compound	symmetry	case	theory	electron affinity [eV]	experiment
InN(10-10) surface	-	12.3 Å thin film	r2SCAN+rVV10	4.94	InN (P63mc): electron affinity = 5.7 eV
h-MgO(0001) surface	P6<sub>3</sub>/mmc, hexagonal	10.6 Å thin film	PBEsol	2.32	MgO (rocksalt, Fm-3m): electron affinity = 0.85 eV (300 K)
CaKCO<sub>3</sub>F	-	(11-20)-oriented slab, ~8 Å thick, outermost O replaced by S	PBEsol	2.11	-
Sb4S3Se3	P2/m	sheet, 3 layers	PBE+D3(BJ)	4.98	-